Calculated properties

We ran r²SCAN+rVV10 on LaMnSe3 (space group P21/c) and found that its hole band mass in a direction inclined at 2° to [001] is 0.31 m0, its effective hole mass parallel to b is 1.0 m0 and its hole effective mass at 2° from the normal to the bc plane is 2.4 m0.